DFT results

| Compound | Symmetry | Functional | Volume at 300 K from a machine-learned potential including vibrational effects [Å³/atom] |
|---|---|---|---|
| MgMnO<sub>2</sub> | No. 166 | a learned potential, at 300 K with vibrations, on a structure that the potential relaxed and DFT didn't | 10.17 |